DFT results

| crystal | symmetry | theory | incompressibility [GPa] |
|---|---|---|---|
| Ga3S4 | Fd-3m | r2SCAN meta-GGA | 80 |